Simulation summary

Ca4SiTe2 (I-42d)
functional: HSE06
theoretical Eg: 1.60 eV

VO2(IO3) (Cc, No. 9)
functional: HSE06
theoretical Eg: 3.40 eV

HfTi3N4 (Cmmm, No. 65)
functional: r2SCAN
theoretical Eg: 0.00 eV

Ag3TaTe2Se2 (Cmm2, No. 35)
functional: an optimally tuned hybrid with spin-orbit coupling
theoretical Eg: 2.33 eV

CuCd2GaTe4 (I-42m)
functional: r2SCAN+rVV10
theoretical Eg: 0.78 eV

LaAcCoAlO6 (P21/m, No. 11), ISPIN = 1
functional: r2SCAN
theoretical Eg: 1.63 eV

CaB5O7F3 (Cmc21, No. 36)
functional: HSE06
theoretical Eg: 8.78 eV

MgGa2N2 (R-3m, No. 166)
functional: HSE06
theoretical Eg: 2.35 eV